Simulation summary

crystal, symmetry, method, result
orthorhombic InMgNi, Fddd, r2SCAN, ρλ along the worst axis 31.2 ×10⁻¹⁶ Ω m²
tetragonal CaMnOsP₂, I4̄m2, r2SCAN, "unsigned on-site spin magnetic moment (Mn, w/ SOC) 2.89 μ_B"